{"compound": "Pb2TeSe", "space_group": "P4/mmm", "method": "GFN1-xTB (tight binding)", "bulk elastic modulus [GPa]": 97}
{"compound": "Ag10SbPS8", "space_group": "Cm, no. 8", "method": "SevenNet-0 (machine-learned potential)", "bulk elastic modulus [GPa]": 20}
{"compound": "PtPdGeSi", "space_group": "Pmn21, no. 31", "method": "MACE-MPA-0 (machine-learned potential)", "bulk elastic modulus [GPa]": 143}
{"compound": "La4P3N", "space_group": "Pm-3m, no. 221", "method": "DFT-PBE", "bulk elastic modulus [GPa]": 77}
{"compound": "Ni2TaCo6Al3", "space_group": "Pmm2, no. 25", "method": "EAM (force field)", "bulk elastic modulus [GPa]": 133}
{"compound": "ilmenite-type LiTaO3", "space_group": "R-3", "measured": "LiTaO3 (trigonal, R3c): bulk modulus = 126.36 GPa (298 K, adiabatic, Hill average of single-crystal elastic constants)", "method": "DFT-PBEsol", "bulk elastic modulus [GPa]": 90}
{"compound": "LaNd3Zr4O14", "space_group": "R-3m, no. 166", "method": "MACE-MPA-0 (machine-learned potential)", "bulk elastic modulus [GPa]": 166}
{"compound": "NbMoW2Se8", "space_group": "Pmm2", "method": "GFN1-xTB (tight binding)", "bulk elastic modulus [GPa]": 52}